Simulation summary

Formula, Space group, Theory, Effective mass of electrons [m_0]
HgIn2Te2Se2, P1, r²SCAN+rVV10, 0.12
Bi(HSeO3)(SeO3), Cc, r²SCAN+rVV10, 1.60
AlPaGeO6, P-31c, r2SCAN, 20.00
AgHgBr₂Cl, "P2₁/m, no. 11", r²SCAN+rVV10, 0.33
Ca₂Ti₃O₈, "C2/m, no. 12", r2SCAN, 2.30
BaSrMgSe₃, "Pnma, no. 62", r²SCAN+rVV10, 0.49
RaFeF₆, "C2/m, no. 12", r²SCAN+U, 2.90
Na₂Mn₃PuS₆, "C2/m, no. 12", r2SCAN, 8.40
Pb₄SeS₃, "Cmmm, no. 65", r²SCAN+rVV10, 0.19
CsScCl₄, "Pbcn, no. 60", r²SCAN+rVV10, 33.00
C₈H₇N₉O₈, "P1̄, no. 2", r²SCAN+rVV10, 12.00
Rb3HgGe2Br9, P-3m1, r²SCAN+rVV10, 0.18